{"compound": "non-polar orthorhombic (Pbcn) HfO2 with uncompensated vacancies on 3.12% of the O sites", "system": "lattice-matched to the (001) plane of the polar phase at 0% biaxial strain, in its own lowest-energy orientation, Hf32O62 supercell", "method": "DFT-LDA", "remark": "not checked against measurements", "shortest edge of the pseudocubic cell [Å]": 4.974, "middle edge of the pseudocubic cell [Å]": 5.182, "longest edge of the pseudocubic cell [Å]": 5.517}
{"compound": "monoclinic (P21/c) ZrO2 with uncompensated vacancies on 3.12% of the O sites", "system": "clamped to the polar phase's (111) plane at +2% biaxial strain, in its own lowest orientation, Zr32O62 cell", "method": "r²SCAN+rVV10", "remark": "not checked against measurements", "shortest edge of the pseudocubic cell [Å]": 4.966, "middle edge of the pseudocubic cell [Å]": 5.123, "longest edge of the pseudocubic cell [Å]": 5.341}